First-principles data

compound  space group  case  method  result  experiment
orthorhombic V4CaO11(010) surface  Cmcm  -  r2SCAN  VBM depth below vacuum 8.75 eV  -
monoclinic Si29C31  Cm  -  r2SCAN  E_form -0.24 eV atom⁻¹  -
sulvanite-type VCu3Te4  P-43m  -  r2SCAN+rVV10  shear modulus μ 22 GPa; modulus of elasticity in tension 56 GPa  -
monoclinic Ti5Li3O8  C2  -  PBEsol, harmonic  lowest non-acoustic phonon frequency at Γ using the PBEsol functional (negative values denote imaginary modes) -47 1/cm; highest zone-centre vibrational frequency in PBEsol neglecting LO–TO splitting 562 1/cm; lowest phonon frequency at cell-doubling q-points (PBEsol, negative if imaginary) -59 1/cm; most negative phonon frequency (PBEsol, 0 if no imaginary modes) -77 1/cm; PBEsol highest phonon frequency ω_max 580 1/cm  -
monoclinic RhFe3YAs12  P2_1/m  -  DD-r2SCANH with spin-orbit coupling  theoretical Eg 0.33 eV  -
rhombohedral Ga2MgSe2Br2  R-3m  temperature: 300  Boltzmann equation in r2SCAN+rVV10  average lattice thermal conductivity at 300 K from the Boltzmann transport equation with r2SCAN 7.13 W m-1 K-1; κ_lat along the lowest-conductivity axis (T = 300 K, BTE, r²SCAN) 0.69 W m-1 K-1; κ_lat anisotropy (most conductive over least conductive direction) at T = 300 K in r2SCAN with a dispersion correction 15.0; mean phonon Γ/ω (r2SCAN+vdW, 300 K) 1.6 %; off-diagonal share of the lattice thermal conductivity at 300 K from r2SCAN Boltzmann transport 1.00 %  -
tetragonal Zn2Pt2K  I4/mmm  -  r2SCAN  atomic volume 19.8 Å^3/atom  -
CaBeF4  I41/a  temperature: 300  Boltzmann equation in the hybrid HSE06  HSE06 lattice thermal conductivity κ_lat at 300 K, averaged over x, y and z 4.1 W m-1 K-1; HSE06-BTE phonon thermal conductivity at 300 K, minimised over all directions 3.00 W m-1 K-1; lattice thermal conductivity anisotropy ratio κ_max/κ_min at 300 K (BTE, HSE06) 1.57; phonon ⟨Γ/ω⟩ at 300 K (HSE06, BTE) 2.31 %; HSE06 BTE fraction of phonon thermal conductivity arising from intermode tunneling at 300 K 10.77 %  -
Ga4Si3O12  I-42d  (116) surface  r2SCAN  surface energy σ 1.32 J m-2  -
orthorhombic Zn2GeO4  Pmn2_1  -  r2SCAN  ρ 4.78 g/cm^3; cohesive energy of the solid 4.31 eV atom⁻¹  Zn2GeO4 (R-3): density = 4.823 g/cm³
trigonal NbInBr6(0001) surface  P312  -  r2SCAN+rVV10  surface energy σ 0.10 J m-2  -
triclinic ZrMg4N4(10-1) surface  P-1  -  r2SCAN  VBM depth below vacuum 4.18 eV  -
hexagonal TaHfMgN3  P6_3mc  -  r2SCAN  shear modulus μ 172 GPa; modulus of elasticity in tension 418 GPa  -
Ag2MgO4  I41/a  -  r2SCAN+rVV10  E_form -0.92 eV atom⁻¹  -
orthorhombic Al9Ti  Cmmm  spin-orbit: if heavy  anisotropic Eliashberg theory in r2SCAN  anisotropic Eliashberg Tc (r2SCAN, with any spin-orbit correction) 0.1 K  -
monoclinic GaIn2AgCs2Te6  C2/c  -  r2SCAN  bulk modulus 21 GPa  -